According to r²SCAN+D4, Zn₇S₄Se₃ [R3m] (14% unlike-species pairs, R3m ordering) (remark: doubtful: it includes the strain energy of another functional's geometry) has a formation energy of -0.9 eV per atom.
At the LDA level, Sn₂Ge₅C [P3m1] shows a density of states within about 0.2 eV of the Fermi level of 0.218 states/eV per atom.
At the GGA-PBEsol level, Hf₃ZrO₈ [Pmm2] (remark: doubtful) shows a hole mass (harmonic mean over directions) of 1.141 m_e.
According to GGA-PBE, PbAl₂TiO₆ [P4/mmm] (remark: doubtful) has an electron effective mass of 1.19 electron masses.